compound & case & method & remark & result \\
\hline
amorphous 1:3:2 indium-gallium-zinc oxide & O atom (bonded to 2 In and 1 Zn; 3.80 Å from the defect) at an O vacancy (charge 0; the missing O was bonded to 2 In and 2 Zn; nearest metals Zn at 1.4 Å, In at 1.8 Å, Zn at 2.3 Å, In at 3.1 Å and Zn at 3.2 Å) & LAK on r2SCAN geometries & such values missed their lab check; a learned potential made the glass & C_Q(¹⁷O) 4.90 MHz \\
amorphous 10:1:1 indium-gallium-zinc oxide & O atom (bonded to 3 In and 1 Zn; 2.66 Å from the defect) at interstitial H (charge -1; as a hydroxyl; nearest metals In at 2.4 Å, In at 2.7 Å, In at 2.8 Å, Ga at 2.9 Å and In at 3.4 Å) & LAK on r2SCAN geometries & such values missed their lab check; a learned potential made the glass; the structure isn't a minimum in HSE06; it may ionize in a larger cell; metals trap two of the electrons, and in HSE06 such forms are almost never as stable as charge +1; includes a lasting rearrangement of the glass & C_Q(¹⁷O) -2.06 MHz \\
amorphous InGaZnO4 (cooled at 3 K/ps) & O atom (bonded to 2 In and 2 Ga; 3.13 Å from the defect) at interstitial H (charge -1; as H on metal; nearest metals Ga at 1.8 Å, In at 1.9 Å, Ga at 2.6 Å, In at 2.8 Å and Zn at 3.5 Å) & HSE06 on r2SCAN geometries & such values missed their lab check; a learned potential made the glass; usually not the lowest form at this charge; includes a lasting rearrangement of the glass & C_Q(¹⁷O) -2.12 MHz \\
a-In-Zn-O (cation ratio In:Zn = 1:2) & O atom (bonded to 3 In; 3.70 Å from the defect) at an O vacancy (charge +2; the missing O was bonded to 2 In and 2 Zn; nearest metals Zn at 2.1 Å, Zn at 2.3 Å, In at 2.4 Å, In at 2.4 Å and Zn at 2.8 Å) & LAK on r2SCAN geometries & such values missed their lab check; a learned potential made the glass; includes a lasting rearrangement of the glass & C_Q(¹⁷O) 4.16 MHz \\
a-In-Ga-O (cation ratio In:Ga = 1:2) & O atom (bonded to 3 Ga; 2.44 Å from the defect) at an O vacancy with two H 3.5 and 4.1 Å away (charge 0; as two H on metals; the missing O was bonded to 1 In and 2 Ga; the metals nearest to the vacant site are Ga at 2.0 Å, In at 2.0 Å, Ga at 2.3 Å, In at 3.0 Å and In at 3.5 Å) & LAK on r2SCAN geometries & such values missed their lab check; a learned potential made the glass & C_Q(¹⁷O) 3.79 MHz \\
amorphous In-Ga oxide (In:Ga = 2:1) & O atom (bonded to 2 In and 2 Ga at 1.88 to 2.46 Å), defect-free, quenched sample 7 & LAK on r2SCAN geometries & such values missed their lab check; a learned potential made the glass & C_Q(¹⁷O) 3.40 MHz \\
a-Ga-Zn-O (cation ratio Ga:Zn = 1:2) & O atom (bonded to 4 Zn; 2.97 Å from the defect) at an O vacancy with one H 2.8 Å away (charge -1; as H on metal; the missing O was bonded to 3 Ga; the metals nearest to the vacant site are Ga at 1.5 Å, Ga at 1.6 Å, Ga at 2.5 Å, Zn at 3.3 Å and Zn at 3.7 Å) & HSE06 on r2SCAN geometries & such values missed their lab check; a learned potential made the glass; metals trap two of the electrons, and in HSE06 such forms are almost never as stable as charge +1 & C_Q(¹⁷O) -1.91 MHz \\
a-In-Zn-O (cation ratio In:Zn = 1:1) & O atom (bonded to 4 In; 3.80 Å from the defect) at interstitial H (charge +1; as a hydroxyl; nearest metals Zn at 2.5 Å, Zn at 2.5 Å, In at 2.7 Å, In at 3.0 Å and In at 3.0 Å) & DFT (r2SCAN) & such values missed their lab check; a learned potential made the glass & C_Q(¹⁷O) -3.47 MHz; asymmetry parameter of the nuclear quadrupole interaction 0.29 \\